| Crystal | Space group | Functional | Heat of formation [eV atom⁻¹] |
|---|---|---|---|
| Zn2In2S5 | R3m | vdW-DF2 | -0.68 |